compound  space group  lab value  theory  remark  heat of formation [eV per atom]
hafnium titanium vanadium oxide (Hf<sub>2</sub>TiVO<sub>8</sub>)  Cmm2, No. 35  -  SCAN  doubtful: it includes the strain energy of another functional's geometry  -3.43
Ni<sub>7</sub>AuIn<sub>4</sub> intermetallic  P-6m2, No. 187  -  MACE-MPA-0 (machine-learned potential)  -  0.02
lead titanium tin oxide (Pb<sub>2</sub>TiSnO<sub>6</sub>)  I4mm, No. 107  -  PBEsol  -  -1.94
AuCuSn2  Pmma  -  AM05  doubtful: it includes the strain energy of another functional's geometry  -0.10
BaCO<sub>3</sub>  R32, No. 155  BaCO3 (witherite, Pnma): formation enthalpy -1216.3 kJ/mol, or -2.5212 eV/atom (298 K)  PBE+D3  doubtful: it includes the strain energy of another functional's geometry  -2.28
zinc tin oxide (ZnSn<sub>3</sub>O<sub>4</sub>)  P4mm, No. 99  -  r²SCAN+rVV10  -  -1.35
ordered Hg<sub>0.5</sub>Zn<sub>0.5</sub>S<sub>0.75</sub>Se<sub>0.25</sub>  P3m1, No. 156  -  PET-OMat-S (machine-learned potential)  -  -0.42
aluminum vanadium sulfide (AlVS<sub>4</sub>)  P-6m2, No. 187  -  PBE+D3(BJ)  -  -0.74
rutile HfO<sub>2</sub>  P4<sub>2</sub>/mnm, No. 136  HfO2 (monoclinic, P21/c): formation enthalpy -3.9547 eV/atom (298 K)  PBEsol  -  -3.59
ordered W<sub>0.375</sub>Mo<sub>0.625</sub>  C2/m, No. 12  -  PET-OMAD-S (machine-learned potential)  -  0.00
AgCu5Sn2  Pm  -  MACE-MPA-0 (machine-learned potential)  -  0.03
Ca<sub>2</sub>F<sub>3</sub>Cl  R3m, No. 160  -  PBEsol  -  -3.55
scandium lead tin oxide (Sc<sub>2</sub>PbSnO<sub>6</sub>)  R-3, No. 148  -  MACE-MPA-0 (machine-learned potential)  -  -2.51
yttrium aluminum nitride (Y<sub>3</sub>Al<sub>5</sub>N<sub>8</sub>)  Cmm2, No. 35  -  PW91  doubtful: it includes the strain energy of another functional's geometry  -1.41
lanthanum tantalum oxide (LaTaO<sub>4</sub>)  P2<sub>1</sub>/c, No. 14  -  r2SCAN  -  -3.46
Pd2Ni2GeSi3  Pm  -  rSCAN  doubtful: it includes the strain energy of another functional's geometry  -0.39
ruthenium cobalt nickel germanide (RuCoNiGe<sub>6</sub>)  P3m1, No. 156  -  SCAN  doubtful: it includes the strain energy of another functional's geometry  -0.17
Ru<sub>3</sub>Pt<sub>2</sub>Ni<sub>3</sub> intermetallic  P4mm, No. 99  -  rev-vdW-DF2  -  0.02
GeSi4C  Cm  -  PBE  doubtful: it includes the strain energy of another functional's geometry  0.21
Ta<sub>6</sub>GaSn intermetallic  P-6m2, No. 187  -  LDA  doubtful: it includes the strain energy of another functional's geometry  0.05
Sr3HfTi2O9  P4/mmm  -  SevenNet-0 (machine-learned potential)  -  -3.24
SnSi11  Pmm2  -  LDA  doubtful: it includes the strain energy of another functional's geometry  0.06
platinum palladium cobalt silicide (Pt<sub>2</sub>PdCoSi<sub>4</sub>)  Pm, No. 6  -  PBE  -  -0.62
potassium lanthanum hafnium oxide (KLaHf<sub>2</sub>O<sub>6</sub>)  Amm2, No. 38  -  PBE  doubtful: it includes the strain energy of another functional's geometry  -3.33